First-principles data

We ran r2SCAN meta-GGA on interstitial O in amorphous InGaZnO4 (charge -2, as an oxide ion, with O bonded to Ga at 1.81 Å, Ga at 1.93 Å, In at 2.15 Å) (remark: a learned potential made the glass) and found that its highest harmonic wavenumber of the defect's atoms, with the host held is 690 cm-1 and its Bader charge of that O is -1.26 e.